Relaxed structures from a DFT study of the reaction O-H* + ZrCp(NMe2)3 → O-Zr(C5H5)(NMe2)2* + HNMe2 (first ligand exchange) on amorphous InGaZnO4 with 6.9 OH per nm²

They can include metastable forms, forms that only their symmetry keeps from distorting, and reference structures, such as a clean host or a free molecule. Many lattices were held, and may come from another functional. Learned potentials proposed many of the starting structures, and made any amorphous part.

A slab (11 C, 12 Ga, 37 H, 12 In, 3 N, 55 O, 12 Zn and 1 Zr atoms), relaxed in r2SCAN+rVV10 with the first 49 atoms held:
143
Lattice="10.829 0 0 0.3179 10.7511 0 0 0 30" pbc="T T F"
H 6.159 1.301 6.038
H 9.985 6.903 6
O 6.706 1.677 6.732
H 1.831 8.44 6.737
O 10.09 6.826 6.95
O 8.868 9.608 7.05
H 6.772 5.285 7.134
O 2.513 8.651 7.381
H 3.297 10.146 7.561
Zn 3.717 7.121 7.902
Zn 6.086 3.032 8.03
O 6.423 4.947 7.963
O 2.601 5.678 8.016
In 7.698 0.346 8.124
Zn 0.766 6.134 8.088
Ga 9.493 8.29 8.071
O 3.888 10.652 8.162
O 5.386 7.717 8.442
O 4.489 2.702 9.114
O 0.259 7.92 9.051
O 1.716 3.176 9.243
Zn 1.709 9.127 9.236
Ga 4.83 9.322 9.173
O 7.258 2.042 9.269
In 2.622 1.39 9.402
H 9.552 5.044 9.396
O 10.501 5.272 9.447
O 6.345 10.305 9.376
O 8.415 7.617 9.45
In 3.377 4.463 9.578
In 6.727 6.307 9.645
O 9.246 10.389 9.787
O 0.994 0.127 9.881
O 3.435 8.629 10.243
In 5.629 1.426 10.6
O 8.09 4.944 10.619
O 4.987 5.459 10.582
Ga 10.218 0.599 10.681
O 9.913 2.411 10.734
Zn 8.079 2.971 10.749
In 10.23 7.105 10.838
In 7.68 9.351 10.783
In 0.573 3.853 10.89
O 3.678 0.929 11.12
O 2.184 5.177 11.183
Zn 4.381 7.154 11.381
O 6.287 7.765 11.385
O 6.467 2.804 11.964
Zn 2.419 8.977 11.968
O 0.568 8.501 11.88
O 6.612 0.09 11.971
O 1.533 2.364 12.123
O 10.367 5.492 12.21
Zn 5.667 4.567 12.286
O 9.983 0.352 12.539
Ga 8.661 4.886 12.519
O 8.778 8.299 12.477
Ga 2.915 1.196 12.866
O 3.36 7.326 12.94
Ga 7.114 7.525 13.054
Ga 10.293 9.341 13.102
In 2.325 5.438 13.266
O 7.162 5.7 13.268
O 3.062 10.105 13.311
O 8.855 3.254 13.41
In 10.753 2.232 13.476
In 6.711 1.353 13.563
O 4.237 4.52 13.616
O 4.515 1.547 13.872
Zn 4.167 8.673 14.148
O 6.084 8.44 14.25
O 1.68 1.371 14.454
O 1.079 4.115 14.543
Ga 4.706 3.148 14.737
O 1.242 6.713 14.681
O 10.873 9.59 14.848
O 7.657 0.014 14.891
O 6.582 2.999 14.968
H 1.782 7.403 15.118
Zn 1.941 10.346 15.172
Ga 8.427 3.365 15.415
O 9.933 2.144 15.54
H 6.667 5.395 15.497
O 9.277 5.029 15.576
H 4.705 5.546 15.608
Ga 7.062 9.306 15.578
Zn 9.409 0.317 15.679
Ga 0.305 5.435 15.73
O 2.933 8.769 15.72
O 8.378 8.102 16.002
In 1.534 2.59 16.112
H 3.229 6.285 16.192
O 3.708 3.097 16.337
H 4.763 7.174 16.26
O 6.852 5.579 16.431
C 4.302 6.184 16.388
Zn 10.363 8.488 16.377
H 3.4 8.869 16.559
H 5.376 10.564 16.627
Ga 8.596 6.399 16.717
H 7.67 1.048 16.924
H 3.761 3.919 16.87
O 5.818 9.738 16.858
O 10.489 6.726 17.037
O 1.543 0.722 17.075
O 1.194 4.401 17.164
H 6.152 1.826 17.259
O 10.178 10.191 17.419
H 0.729 0.451 17.531
N 7.825 3.114 17.468
C 7.198 1.786 17.579
N 4.507 5.684 17.745
H 9.727 2.278 17.92
H 9.638 4.038 17.988
H 0.818 4.543 18.038
H 6.305 7.688 18.031
H 9.47 10.162 18.07
C 9.091 3.121 18.219
H 2.535 6.338 18.195
Zr 6.333 4.728 18.304
H 3.809 7.528 18.493
H 7.235 1.387 18.598
C 3.565 6.453 18.561
N 7.863 6.362 18.654
H 7.729 8.493 18.683
C 7.082 7.612 18.793
H 8.956 3.068 19.306
H 5.002 1.973 19.388
H 9.686 7.136 19.392
H 3.582 6.194 19.615
H 9.434 5.42 19.723
C 8.931 6.386 19.66
C 5.358 2.886 19.846
H 3.554 4.159 19.776
H 6.611 7.663 19.784
C 4.587 4.044 20.066
H 7.465 2.419 20.379
C 6.654 3.128 20.352
H 8.529 6.637 20.649
C 5.416 5.018 20.669
C 6.697 4.442 20.85
H 5.13 6.017 20.967
H 7.546 4.912 21.322

A slab (9 C, 12 Ga, 30 H, 12 In, 2 N, 55 O, 12 Zn and 1 Zr atoms), relaxed in r2SCAN+rVV10 with the first 49 atoms held:
133
Lattice="10.829 0 0 0.3179 10.7511 0 0 0 30" pbc="T T F"
H 6.159 1.301 6.038
H 9.985 6.903 6
O 6.706 1.677 6.732
H 1.831 8.44 6.737
O 10.09 6.826 6.95
O 8.868 9.608 7.05
H 6.772 5.285 7.134
O 2.513 8.651 7.381
H 3.297 10.146 7.561
Zn 3.717 7.121 7.902
Zn 6.086 3.032 8.03
O 6.423 4.947 7.963
O 2.601 5.678 8.016
In 7.698 0.346 8.124
Zn 0.766 6.134 8.088
Ga 9.493 8.29 8.071
O 3.888 10.652 8.162
O 5.386 7.717 8.442
O 4.489 2.702 9.114
O 0.259 7.92 9.051
O 1.716 3.176 9.243
Zn 1.709 9.127 9.236
Ga 4.83 9.322 9.173
O 7.258 2.042 9.269
In 2.622 1.39 9.402
H 9.552 5.044 9.396
O 10.501 5.272 9.447
O 6.345 10.305 9.376
O 8.415 7.617 9.45
In 3.377 4.463 9.578
In 6.727 6.307 9.645
O 9.246 10.389 9.787
O 0.994 0.127 9.881
O 3.435 8.629 10.243
In 5.629 1.426 10.6
O 8.09 4.944 10.619
O 4.987 5.459 10.582
Ga 10.218 0.599 10.681
O 9.913 2.411 10.734
Zn 8.079 2.971 10.749
In 10.23 7.105 10.838
In 7.68 9.351 10.783
In 0.573 3.853 10.89
O 3.678 0.929 11.12
O 2.184 5.177 11.183
Zn 4.381 7.154 11.381
O 6.287 7.765 11.385
O 6.467 2.804 11.964
Zn 2.419 8.977 11.968
O 0.558 8.514 11.881
O 6.568 0.063 11.978
O 1.535 2.333 12.111
O 10.393 5.541 12.213
Zn 5.662 4.559 12.284
Ga 8.67 4.979 12.44
O 9.963 0.338 12.539
O 8.762 8.315 12.48
Ga 2.891 1.197 12.888
O 3.314 7.328 12.909
Ga 7.097 7.559 13.069
Ga 10.29 9.329 13.124
O 8.908 3.308 13.221
O 7.174 5.724 13.234
In 2.319 5.437 13.27
O 3.021 10.114 13.341
In 10.759 2.175 13.458
In 6.526 1.234 13.614
O 4.293 4.638 13.687
O 4.441 1.676 13.909
O 5.996 8.446 14.223
Zn 4.08 8.626 14.182
O 0.946 4.079 14.434
O 1.626 1.359 14.51
O 1.232 6.648 14.712
Ga 4.757 3.269 14.815
O 10.771 9.549 14.899
O 6.614 2.868 15.038
Ga 8.399 3.353 15.028
O 7.779 10.73 15.036
H 6.015 5.81 15.208
H 1.756 7.305 15.219
Zn 1.869 10.311 15.252
O 9.736 2.104 15.47
O 9.068 4.954 15.64
Ga 0.176 5.359 15.637
Ga 6.945 9.201 15.635
Zn 9.247 0.281 15.738
O 8.261 7.903 15.807
O 2.898 8.697 15.763
In 1.46 2.628 16.141
O 6.201 5.658 16.145
O 3.606 3.254 16.307
Zn 10.145 8.358 16.368
Ga 7.926 6.21 16.481
H 3.435 8.801 16.562
H 3.692 4.071 16.816
O 10.498 6.619 17.021
O 5.76 9.405 17.005
O 1.432 0.71 17.055
O 0.78 4.313 17.153
H 5.644 10.335 17.228
O 9.953 10.06 17.413
H 0.695 0.444 17.624
H 1.873 7.054 18.026
H 9.275 10.063 18.095
H 10.063 2.037 18.224
H 6.706 4.533 18.439
N 8.163 6.082 18.426
Zr 10.429 5.231 18.602
H 6.077 6.132 18.816
H 9.184 7.919 18.757
H 7.399 8.051 18.799
H 1.333 8.497 18.897
C 6.934 5.463 18.963
C 1.649 7.445 19.019
C 10.12 2.69 19.086
C 8.262 7.419 19.057
H 7.996 3.227 19.392
H 1.472 2.764 19.543
H 2.584 7.45 19.602
C 9.029 3.346 19.679
N 0.627 6.653 19.688
C 0.464 3.079 19.777
H 7.033 5.26 20.036
H 8.287 7.311 20.15
C 9.52 4.148 20.745
C 10.917 3.956 20.814
C 0.491 7.084 21.06
H 0.257 8.16 21.107
H 8.923 4.756 21.412
H 0.764 4.43 21.511
H 10.514 6.554 21.571
H 1.42 6.936 21.638

A slab (9 C, 12 Ga, 30 H, 12 In, 2 N, 55 O, 12 Zn and 1 Zr atoms), relaxed in r2SCAN+rVV10 with the first 49 atoms held:
133
Lattice="10.829 0 0 0.3179 10.7511 0 0 0 30" pbc="T T F"
H 6.159 1.301 6.038
H 9.985 6.903 6
O 6.706 1.677 6.732
H 1.831 8.44 6.737
O 10.09 6.826 6.95
O 8.868 9.608 7.05
H 6.772 5.285 7.134
O 2.513 8.651 7.381
H 3.297 10.146 7.561
Zn 3.717 7.121 7.902
Zn 6.086 3.032 8.03
O 6.423 4.947 7.963
O 2.601 5.678 8.016
In 7.698 0.346 8.124
Zn 0.766 6.134 8.088
Ga 9.493 8.29 8.071
O 3.888 10.652 8.162
O 5.386 7.717 8.442
O 4.489 2.702 9.114
O 0.259 7.92 9.051
O 1.716 3.176 9.243
Zn 1.709 9.127 9.236
Ga 4.83 9.322 9.173
O 7.258 2.042 9.269
In 2.622 1.39 9.402
H 9.552 5.044 9.396
O 10.501 5.272 9.447
O 6.345 10.305 9.376
O 8.415 7.617 9.45
In 3.377 4.463 9.578
In 6.727 6.307 9.645
O 9.246 10.389 9.787
O 0.994 0.127 9.881
O 3.435 8.629 10.243
In 5.629 1.426 10.6
O 8.09 4.944 10.619
O 4.987 5.459 10.582
Ga 10.218 0.599 10.681
O 9.913 2.411 10.734
Zn 8.079 2.971 10.749
In 10.23 7.105 10.838
In 7.68 9.351 10.783
In 0.573 3.853 10.89
O 3.678 0.929 11.12
O 2.184 5.177 11.183
Zn 4.381 7.154 11.381
O 6.287 7.765 11.385
O 6.467 2.804 11.964
Zn 2.419 8.977 11.968
O 0.563 8.511 11.877
O 6.585 0.072 11.985
O 1.527 2.33 12.107
O 10.394 5.543 12.214
Zn 5.663 4.558 12.286
Ga 8.669 4.982 12.439
O 9.957 0.336 12.536
O 8.768 8.314 12.464
Ga 2.882 1.198 12.88
O 3.313 7.33 12.91
Ga 7.107 7.559 13.069
Ga 10.292 9.326 13.113
O 8.909 3.318 13.226
O 7.176 5.724 13.241
In 2.313 5.442 13.268
O 3.013 10.118 13.338
In 10.75 2.172 13.458
In 6.505 1.219 13.636
O 4.287 4.645 13.687
O 4.43 1.675 13.901
O 5.996 8.484 14.182
Zn 4.079 8.633 14.177
O 0.936 4.08 14.431
O 1.625 1.367 14.504
O 1.24 6.649 14.724
Ga 4.736 3.264 14.805
O 10.767 9.563 14.886
O 6.596 2.893 15.03
Ga 8.39 3.347 15.029
O 7.697 10.74 15.132
H 1.767 7.3 15.233
Zn 1.854 10.317 15.237
H 6.01 5.878 15.259
O 9.711 2.08 15.453
Ga 0.18 5.352 15.642
Ga 6.952 9.144 15.643
Zn 9.209 0.265 15.743
O 9.063 4.924 15.693
O 8.328 7.877 15.672
O 2.906 8.72 15.767
In 1.461 2.617 16.143
O 6.192 5.83 16.208
O 3.593 3.263 16.299
Zn 10.171 8.348 16.337
Ga 7.973 6.248 16.488
H 3.423 8.882 16.569
H 3.672 4.078 16.81
O 1.396 0.7 17.045
O 10.5 6.613 17.021
H 5.614 8.047 17.097
O 5.827 8.993 17.074
O 0.793 4.304 17.151
O 9.944 10.034 17.4
H 0.648 0.439 17.601
H 1.892 6.967 18.037
H 9.948 2.044 18.108
H 9.268 10.027 18.086
N 8.189 6.149 18.439
H 6.644 4.687 18.464
Zr 10.417 5.197 18.591
H 9.313 7.926 18.769
H 7.537 8.152 18.838
H 6.122 6.311 18.897
C 10.016 2.664 18.994
C 6.944 5.59 18.998
C 1.693 7.339 19.044
H 1.403 8.4 18.953
C 8.37 7.474 19.078
H 7.911 3.277 19.282
H 1.363 2.634 19.486
C 8.942 3.345 19.591
H 2.636 7.306 19.613
C 0.364 2.983 19.714
N 0.662 6.554 19.709
H 7.06 5.361 20.064
H 8.405 7.354 20.169
C 9.449 4.092 20.69
C 10.836 3.843 20.772
C 0.552 6.954 21.092
H 0.346 8.035 21.167
H 8.867 4.703 21.368
H 0.69 4.267 21.493
H 10.567 6.433 21.599
H 1.482 6.768 21.655

A slab (9 C, 12 Ga, 30 H, 12 In, 2 N, 55 O, 12 Zn and 1 Zr atoms), relaxed in r2SCAN+rVV10 with the first 49 atoms held:
133
Lattice="10.829 0 0 0.3179 10.7511 0 0 0 30" pbc="T T F"
H 6.159 1.301 6.038
H 9.985 6.903 6
O 6.706 1.677 6.732
H 1.831 8.44 6.737
O 10.09 6.826 6.95
O 8.868 9.608 7.05
H 6.772 5.285 7.134
O 2.513 8.651 7.381
H 3.297 10.146 7.561
Zn 3.717 7.121 7.902
Zn 6.086 3.032 8.03
O 6.423 4.947 7.963
O 2.601 5.678 8.016
In 7.698 0.346 8.124
Zn 0.766 6.134 8.088
Ga 9.493 8.29 8.071
O 3.888 10.652 8.162
O 5.386 7.717 8.442
O 4.489 2.702 9.114
O 0.259 7.92 9.051
O 1.716 3.176 9.243
Zn 1.709 9.127 9.236
Ga 4.83 9.322 9.173
O 7.258 2.042 9.269
In 2.622 1.39 9.402
H 9.552 5.044 9.396
O 10.501 5.272 9.447
O 6.345 10.305 9.376
O 8.415 7.617 9.45
In 3.377 4.463 9.578
In 6.727 6.307 9.645
O 9.246 10.389 9.787
O 0.994 0.127 9.881
O 3.435 8.629 10.243
In 5.629 1.426 10.6
O 8.09 4.944 10.619
O 4.987 5.459 10.582
Ga 10.218 0.599 10.681
O 9.913 2.411 10.734
Zn 8.079 2.971 10.749
In 10.23 7.105 10.838
In 7.68 9.351 10.783
In 0.573 3.853 10.89
O 3.678 0.929 11.12
O 2.184 5.177 11.183
Zn 4.381 7.154 11.381
O 6.287 7.765 11.385
O 6.467 2.804 11.964
Zn 2.419 8.977 11.968
O 0.559 8.515 11.879
O 6.569 0.064 11.979
O 1.537 2.333 12.11
O 10.395 5.542 12.213
Zn 5.66 4.558 12.284
Ga 8.671 4.98 12.44
O 9.962 0.339 12.538
O 8.762 8.314 12.478
Ga 2.893 1.198 12.888
O 3.309 7.325 12.908
Ga 7.098 7.557 13.069
Ga 10.288 9.33 13.119
O 8.909 3.309 13.219
O 7.173 5.723 13.231
In 2.311 5.436 13.274
O 3.03 10.111 13.34
In 10.76 2.177 13.456
In 6.528 1.236 13.615
O 4.29 4.639 13.687
O 4.443 1.678 13.91
O 6 8.446 14.225
Zn 4.084 8.617 14.18
O 0.952 4.077 14.439
O 1.626 1.351 14.503
O 1.223 6.646 14.734
Ga 4.758 3.272 14.816
O 10.774 9.547 14.892
O 6.618 2.872 15.04
Ga 8.405 3.361 15.027
O 7.782 10.728 15.032
H 6.025 5.81 15.197
H 1.757 7.291 15.246
Zn 1.874 10.297 15.236
O 9.739 2.105 15.465
O 9.074 4.97 15.623
Ga 6.955 9.198 15.635
Zn 9.249 0.284 15.737
Ga 0.178 5.349 15.658
O 8.268 7.897 15.801
O 2.901 8.683 15.756
In 1.46 2.609 16.137
O 6.206 5.657 16.135
O 3.603 3.251 16.306
Zn 10.151 8.347 16.341
Ga 7.929 6.208 16.483
H 3.427 8.783 16.562
H 3.685 4.067 16.818
O 1.438 0.682 17.041
O 5.795 9.391 17.027
O 10.505 6.626 17.06
O 0.737 4.264 17.154
H 5.66 10.32 17.243
O 9.931 10.047 17.404
H 0.715 0.407 17.621
H 9.234 10.057 18.068
H 10.306 2.031 18.314
H 6.703 4.508 18.39
N 8.161 6.054 18.423
H 1.995 8.018 18.503
Zr 10.475 5.244 18.623
H 6.071 6.098 18.792
H 9.164 7.895 18.763
C 6.926 5.425 18.935
H 7.397 8.007 18.874
H 0.289 8.276 18.875
C 8.266 7.368 19.089
C 10.231 2.709 19.153
H 8.066 3.153 19.169
C 1.21 7.838 19.258
C 9.045 3.314 19.594
N 1.072 6.424 19.571
H 3.168 6.268 19.697
H 1.504 2.888 19.866
C 0.465 3.172 19.968
H 7.009 5.2 20.004
H 8.324 7.235 20.179
H 1.486 8.406 20.16
C 2.267 6.008 20.279
H 2.294 4.933 20.45
C 9.365 4.163 20.686
C 10.748 4.047 20.93
H 8.675 4.764 21.261
H 2.363 6.515 21.254
H 0.463 4.578 21.697

A slab (9 C, 12 Ga, 30 H, 12 In, 2 N, 55 O, 12 Zn and 1 Zr atoms), relaxed in r2SCAN+rVV10 with the first 49 atoms held:
133
Lattice="10.829 0 0 0.3179 10.7511 0 0 0 30" pbc="T T F"
H 6.159 1.301 6.038
H 9.985 6.903 6
O 6.706 1.677 6.732
H 1.832 8.44 6.737
O 10.09 6.826 6.95
O 8.868 9.608 7.05
H 6.772 5.285 7.134
O 2.513 8.651 7.381
H 3.297 10.146 7.561
Zn 3.717 7.121 7.902
Zn 6.086 3.032 8.03
O 6.423 4.947 7.963
O 2.601 5.678 8.016
In 7.698 0.346 8.124
Zn 0.766 6.134 8.088
Ga 9.493 8.29 8.071
O 3.888 10.652 8.162
O 5.386 7.717 8.442
O 4.489 2.702 9.114
O 0.259 7.92 9.051
O 1.716 3.176 9.243
Zn 1.709 9.127 9.236
Ga 4.83 9.322 9.173
O 7.258 2.042 9.269
In 2.622 1.39 9.402
H 9.552 5.044 9.396
O 10.501 5.272 9.447
O 8.415 7.617 9.45
O 6.345 10.305 9.376
In 3.377 4.463 9.578
In 6.727 6.307 9.645
O 9.246 10.39 9.787
O 0.994 0.127 9.881
O 3.435 8.628 10.243
In 5.629 1.426 10.6
O 8.09 4.944 10.619
O 4.987 5.459 10.582
Ga 10.218 0.599 10.681
O 9.913 2.411 10.734
Zn 8.079 2.971 10.749
In 10.23 7.105 10.838
In 7.68 9.351 10.783
In 0.573 3.853 10.89
O 3.678 0.929 11.12
O 2.184 5.177 11.183
Zn 4.381 7.154 11.381
O 6.286 7.765 11.385
O 6.467 2.804 11.964
Zn 2.419 8.978 11.968
O 0.564 8.508 11.883
O 6.58 0.068 11.99
O 1.535 2.369 12.131
O 10.406 5.54 12.22
Zn 5.669 4.567 12.298
Ga 8.681 4.973 12.443
O 9.948 0.344 12.529
O 8.771 8.313 12.466
Ga 2.888 1.197 12.872
O 3.295 7.317 12.896
Ga 7.119 7.537 13.06
Ga 10.291 9.338 13.107
O 8.903 3.306 13.225
O 7.183 5.71 13.236
In 2.303 5.416 13.286
O 3.058 10.107 13.319
In 10.744 2.176 13.469
In 6.522 1.241 13.631
O 4.282 4.643 13.697
O 4.437 1.668 13.892
Zn 4.102 8.612 14.135
O 6.01 8.405 14.215
O 1.627 1.32 14.462
O 0.934 4.054 14.547
Ga 4.735 3.254 14.794
O 1.407 6.549 14.874
O 10.806 9.613 14.858
O 6.597 2.925 15.039
Ga 8.401 3.366 15.042
O 7.334 0.011 15.153
Zn 1.898 10.284 15.212
H 1.904 7.274 15.306
O 9.709 2.071 15.452
H 6.103 6.32 15.639
O 9.103 4.92 15.671
Ga 6.939 9.138 15.654
Zn 9.167 0.27 15.756
Ga 0.207 5.357 15.79
O 8.39 8.011 15.771
O 2.973 8.715 15.753
In 1.494 2.531 16.117
O 3.608 3.192 16.297
Zn 10.295 8.439 16.336
O 6.457 6.128 16.517
H 3.559 8.879 16.507
Ga 8.43 6.361 16.676
H 3.578 4.012 16.807
O 1.424 0.65 17.045
H 3.33 6.159 16.959
O 10.376 6.678 16.963
O 5.771 8.885 17.037
O 0.995 4.255 17.203
O 10.043 10.116 17.411
H 0.603 0.399 17.502
H 7.048 4.294 18.043
C 3.649 6.272 17.989
H 0.633 4.352 18.089
H 9.387 10.06 18.115
Zr 5.923 7.417 18.309
H 4.784 4.395 18.436
H 6.996 10.371 18.419
H 2.858 8.299 18.488
N 7.9 6.156 18.596
H 8.708 4.179 18.666
C 7.743 4.7 18.78
C 4.406 5.357 18.759
C 3.415 7.42 18.784
H 9.868 6.116 19.39
H 9.077 7.696 19.436
C 7.14 10.105 19.468
C 8.91 6.625 19.552
N 6.688 8.756 19.731
H 8.206 10.24 19.742
H 7.365 4.472 19.786
C 4.636 5.936 20.028
C 4.03 7.213 20.041
H 6.268 0.09 20.076
H 8.582 6.436 20.581
H 5.19 5.482 20.839
H 4.041 7.917 20.86
C 6.816 8.483 21.146
H 6.522 7.459 21.388
H 7.853 8.617 21.498
H 6.188 9.164 21.746

A slab (9 C, 12 Ga, 30 H, 12 In, 2 N, 55 O, 12 Zn and 1 Zr atoms), relaxed in r2SCAN+rVV10 with the first 49 atoms held:
133
Lattice="10.829 0 0 0.3179 10.7511 0 0 0 30" pbc="T T F"
H 6.159 1.301 6.038
H 9.985 6.903 6
O 6.706 1.677 6.732
H 1.832 8.44 6.737
O 10.09 6.826 6.95
O 8.868 9.609 7.05
H 6.772 5.285 7.134
O 2.513 8.651 7.381
H 3.297 10.146 7.561
Zn 3.717 7.121 7.902
Zn 6.086 3.032 8.03
O 6.423 4.947 7.963
O 2.601 5.678 8.016
In 7.698 0.346 8.124
Zn 0.766 6.134 8.088
Ga 9.493 8.29 8.071
O 3.888 10.652 8.162
O 5.386 7.717 8.442
O 4.489 2.702 9.114
O 0.259 7.92 9.051
O 1.716 3.176 9.243
Zn 1.709 9.127 9.236
Ga 4.83 9.322 9.173
O 7.258 2.042 9.269
In 2.622 1.39 9.402
H 9.552 5.044 9.396
O 10.501 5.272 9.447
O 8.415 7.617 9.45
O 6.345 10.305 9.376
In 3.377 4.463 9.578
In 6.727 6.307 9.645
O 9.246 10.39 9.787
O 0.994 0.127 9.881
O 3.435 8.629 10.243
In 5.629 1.426 10.6
O 8.09 4.944 10.619
O 4.987 5.459 10.582
Ga 10.218 0.599 10.681
O 9.913 2.411 10.734
Zn 8.079 2.971 10.749
In 10.23 7.105 10.838
In 7.68 9.351 10.783
In 0.573 3.853 10.89
O 3.678 0.929 11.12
O 2.184 5.177 11.183
Zn 4.381 7.155 11.381
O 6.287 7.765 11.385
O 6.467 2.804 11.964
Zn 2.419 8.978 11.968
O 0.56 8.51 11.874
O 6.566 0.065 11.972
O 1.524 2.363 12.15
O 10.392 5.55 12.209
Zn 5.708 4.563 12.273
O 9.963 0.35 12.54
Ga 8.676 4.981 12.455
O 8.757 8.317 12.462
Ga 2.878 1.21 12.895
O 3.275 7.331 12.888
Ga 7.102 7.556 13.08
Ga 10.274 9.336 13.086
In 2.421 5.389 13.284
O 7.192 5.73 13.255
O 2.965 10.132 13.339
O 8.919 3.389 13.367
In 10.736 2.201 13.482
In 6.478 1.202 13.624
O 4.349 4.595 13.651
O 4.407 1.677 13.92
Zn 4.041 8.652 14.143
O 5.935 8.467 14.154
O 0.949 4.17 14.438
O 1.586 1.347 14.533
Ga 4.763 3.273 14.856
O 10.753 9.418 14.866
O 7.773 10.647 14.994
O 6.579 2.762 15.068
Ga 8.364 3.266 15.169
H 5.498 5.9 15.19
Zn 1.816 10.263 15.241
O 2.211 6.278 15.303
O 9.736 1.997 15.443
H 2.437 7.201 15.585
Ga 6.888 9.156 15.59
Zn 9.246 0.178 15.689
O 8.074 7.712 15.657
Ga 0.686 5.387 15.829
O 2.993 8.766 15.798
O 5.798 5.556 16.043
In 1.426 2.512 16.211
O 3.548 3.247 16.298
O 8.643 4.612 16.333
Zn 9.948 8.195 16.25
Ga 7.514 6.1 16.446
H 3.603 8.959 16.528
H 3.597 4.101 16.753
O 10.41 6.463 16.809
O 5.7 9.375 16.957
O 1.358 0.581 17.067
O 0.717 4.139 17.247
O 9.838 9.875 17.316
H 5.711 10.277 17.294
H 0.623 0.31 17.634
H 9.45 1.823 17.702
H 9.189 9.933 18.024
Zr 9.842 4.907 18.302
H 1.536 6.703 18.261
N 7.78 6.257 18.379
C 9.375 2.399 18.613
H 7.256 3.053 18.598
H 6.187 4.866 18.62
H 9.084 7.905 18.617
H 7.339 8.342 18.568
H 5.707 6.558 18.757
C 8.077 7.599 18.904
C 6.504 5.84 18.992
C 8.227 3.074 19.072
H 0.803 8.101 19.064
C 1.099 7.045 19.199
H 0.634 2.348 19.397
C 10.44 2.686 19.497
N 10.817 6.206 19.62
H 1.895 7.031 19.962
H 8.054 7.577 20.001
H 6.595 5.791 20.084
C 8.583 3.774 20.254
C 9.945 3.522 20.516
H 7.922 4.376 20.859
C 10.478 6.55 20.984
H 10.304 7.635 21.085
H 10.524 3.926 21.332
H 9.569 6.047 21.319
H 0.461 6.297 21.687

A slab (9 C, 12 Ga, 30 H, 12 In, 2 N, 55 O, 12 Zn and 1 Zr atoms), relaxed in r2SCAN+rVV10 with the first 49 atoms held:
133
Lattice="10.829 0 0 0.3179 10.7511 0 0 0 30" pbc="T T F"
H 6.159 1.301 6.038
H 9.985 6.903 6
O 6.706 1.677 6.732
H 1.832 8.44 6.737
O 10.09 6.826 6.95
O 8.868 9.608 7.05
H 6.772 5.285 7.134
O 2.513 8.651 7.381
H 3.297 10.146 7.561
Zn 3.717 7.121 7.902
Zn 6.086 3.032 8.03
O 6.423 4.947 7.963
O 2.601 5.678 8.016
In 7.698 0.346 8.124
Zn 0.766 6.134 8.088
Ga 9.493 8.29 8.071
O 3.888 10.652 8.162
O 5.386 7.717 8.442
O 4.489 2.702 9.114
O 0.259 7.92 9.051
O 1.716 3.176 9.243
Zn 1.709 9.127 9.236
Ga 4.83 9.322 9.173
O 7.258 2.042 9.269
In 2.622 1.39 9.402
H 9.552 5.044 9.396
O 10.501 5.272 9.447
O 8.415 7.617 9.45
O 6.345 10.305 9.376
In 3.377 4.463 9.578
In 6.727 6.307 9.645
O 9.246 10.39 9.787
O 0.994 0.127 9.881
O 3.435 8.628 10.243
In 5.629 1.426 10.6
O 8.09 4.944 10.619
O 4.987 5.459 10.582
Ga 10.218 0.599 10.681
O 9.913 2.411 10.734
Zn 8.079 2.971 10.749
In 10.23 7.105 10.838
In 7.68 9.351 10.783
In 0.573 3.853 10.89
O 3.678 0.929 11.12
O 2.184 5.177 11.183
Zn 4.381 7.154 11.381
O 6.286 7.765 11.385
O 6.467 2.804 11.964
Zn 2.419 8.978 11.968
O 0.556 8.513 11.888
O 6.573 0.064 11.977
O 1.54 2.367 12.132
O 10.411 5.544 12.219
Zn 5.679 4.574 12.293
Ga 8.683 4.986 12.435
O 9.951 0.346 12.533
O 8.754 8.309 12.494
Ga 2.896 1.19 12.88
O 3.305 7.322 12.904
Ga 7.082 7.535 13.079
Ga 10.276 9.339 13.112
O 8.909 3.319 13.222
O 7.185 5.71 13.221
In 2.312 5.422 13.287
O 3.056 10.099 13.331
In 10.745 2.187 13.459
In 6.545 1.243 13.61
O 4.269 4.611 13.655
O 4.447 1.648 13.911
O 6.02 8.44 14.249
Zn 4.103 8.602 14.167
O 1.613 1.309 14.461
O 0.959 4.07 14.547
Ga 4.759 3.26 14.774
O 1.416 6.562 14.885
O 10.776 9.581 14.877
O 6.615 2.9 15.013
Ga 8.402 3.402 15.033
O 7.759 10.747 15.058
Zn 1.881 10.272 15.207
H 1.901 7.292 15.326
O 9.74 2.119 15.459
Zn 9.223 0.312 15.737
O 9.156 4.929 15.682
Ga 6.914 9.222 15.68
Ga 0.227 5.383 15.796
O 2.947 8.705 15.775
In 1.491 2.553 16.094
O 8.229 8.024 16.086
O 3.628 3.212 16.289
Zn 10.205 8.46 16.386
H 3.506 8.905 16.54
O 6.611 5.541 16.612
H 3.583 4.064 16.743
Ga 8.409 6.297 16.765
O 5.636 9.59 16.95
O 10.362 6.692 16.986
H 5.459 10.538 16.978
O 1.457 0.681 17.052
O 1.029 4.281 17.224
H 3.291 6.257 17.321
H 7.021 1.794 17.445
O 10.043 10.172 17.429
H 0.649 0.431 17.531
H 8.036 3.241 17.585
H 0.538 4.324 18.051
H 9.353 10.129 18.098
C 7.411 2.542 18.155
C 3.768 6.193 18.293
Zr 6.103 5.241 18.401
H 4.882 8.125 18.392
N 8.093 6.225 18.819
H 7.411 8.232 18.803
H 8.082 2.027 18.862
N 6.346 3.238 18.861
C 4.583 7.196 18.869
H 5.133 1.509 18.981
H 3.094 4.213 19.08
H 9.112 4.4 19.162
C 3.656 5.127 19.226
H 9.147 8.028 19.152
C 8.145 7.605 19.318
H 10.095 5.867 19.395
C 9.097 5.429 19.535
C 5.578 2.28 19.632
H 4.77 2.766 20.177
C 4.969 6.748 20.159
H 6.216 1.756 20.362
C 4.388 5.479 20.383
H 7.943 7.64 20.397
H 8.878 5.392 20.611
H 5.59 7.294 20.857
H 4.508 4.874 21.271
